First-principles data

Ba2Sr3Ge3 (I4cm, no. 108)
functional: r2SCAN
r.m.s. velocity on the Fermi surface: 2.34 10⁵ m/s